Computed values

crystal & space group & theory & result \\
\hline
BaRhZnGa₂ & P4/mmm & r²SCAN & mean atoms-in-molecules (AIM) charge on Ba 1.11 e; mean atoms-in-molecules (AIM) charge on Rh -1.13 e; mean atoms-in-molecules (AIM) charge on Zn 0.02 e; mean atoms-in-molecules (AIM) charge on Ga 0.00 e \\
Ag₅In₂Ga₄ & C2/m & r²SCAN & mean atoms-in-molecules (AIM) charge on Ag -0.18 e; mean atoms-in-molecules (AIM) charge on In 0.33 e; mean atoms-in-molecules (AIM) charge on Ga 0.06 e \\
Cs₂Pb(NO₃)₂Cl₂ & I4₁/amd & r²SCAN & mean atoms-in-molecules (AIM) charge on Cs 0.91 e; mean atoms-in-molecules (AIM) charge on Pb 1.41 e; mean atoms-in-molecules (AIM) charge on N 0.89 e; mean atoms-in-molecules (AIM) charge on Cl -0.73 e; mean atoms-in-molecules (AIM) charge on O -0.59 e \\
ZnGeO₃ ilmenite & - & r²SCAN & mean atoms-in-molecules (AIM) charge on Zn 1.39 e; mean atoms-in-molecules (AIM) charge on Ge 2.52 e; mean atoms-in-molecules (AIM) charge on O -1.30 e \\
SrBi2SnO6 & R3 & r²SCAN & mean atoms-in-molecules (AIM) charge on Sr 1.61 e; mean atoms-in-molecules (AIM) charge on Bi 1.89 e; mean atoms-in-molecules (AIM) charge on Sn 2.50 e; mean atoms-in-molecules (AIM) charge on O -1.31 e \\
wurtzite AlSb & P6₃mc & r2SCAN+rVV10 & mean atoms-in-molecules (AIM) charge on Al 1.81 e; mean atoms-in-molecules (AIM) charge on Sb -1.81 e \\
Y₃Cu₂Zn₉ & Immm & r²SCAN & mean atoms-in-molecules (AIM) charge on Y 1.64 e; mean atoms-in-molecules (AIM) charge on Cu -0.41 e; mean atoms-in-molecules (AIM) charge on Zn -0.46 e \\
Tb₂Ti₃Si₄ & P4₁2₁2 & r²SCAN & mean atoms-in-molecules (AIM) charge on Tb 1.40 e; mean atoms-in-molecules (AIM) charge on Ti 1.21 e; mean atoms-in-molecules (AIM) charge on Si -1.61 e \\